## orthorhombic Mn₂CoGa (space group Imm2)
r2SCAN meta-GGA results
absolute value of the nuclear quadrupole coupling constant of gallium: 6.88 MHz
Ga NQR frequency ν_NQR (highest line): 3.44 MHz

## tetragonal SrPd₃Ga₄ (space group P4/mmm)
r2SCAN meta-GGA results
absolute value of the nuclear quadrupole coupling constant of gallium: 10.8 MHz
Ga NQR frequency ν_NQR (highest line): 5.54 MHz